1. 2H-molybdenum disulphide (P63/mmc), niobium incorporated on the molybdenum sublattice, 2H polytype, at the measured lattice, charge -1, atom: Mo with 6 S at 2.40 to 2.41 Å, 3.2 Å from the defect: HSE06 ΔSCF on r2SCAN geometries (remark: such values missed their lab check, which had only other elements) Mo 3d core-level shift relative to the perfect crystal -0.51 eV
2. amorphous Al2O3/monolayer MoS2 stack, Mo atom (bonded to 5 S at 2.37 to 2.39 Å; 2.4 Å from the defect's centre; 2.9 Å into the monolayer MoS2 from the other interface) at an S vacancy (charge -2; spin moment 2 μB; 1.6 Å into the monolayer MoS2 from the interface) in a stack: r2SCAN ΔSCF on HSE06+D3(BJ) geometries (remark: atoms' shifts narrowly missed their lab check; one small model of the interface; the mean of any spin-split line) Mo 3d core-level shift relative to the same atom in the defect-free structure -1.60 eV
3. metal-insulator-metal stack (amorphous Al2O3, Mo(110) electrodes, O excess of 6.2 atoms/nm²), Mo atom (bonded to 1 O at 2.10 Å, 1 C at 2.28 Å and 8 Mo at 2.61 to 3.26 Å; bonded to the added C; in the electrode's outer plane) at C on O's site (0.9 Å outside the electrode's outer plane) in a stack: LAK ΔSCF on r2SCAN geometries (remark: atoms' shifts narrowly missed their lab check; one small model of the interface; the stack has a lower, rebuilt form; includes a wider rearrangement of the stack; atoms move off their sites) Mo 3d core-level shift relative to the same atom in the defect-free structure -0.37 eV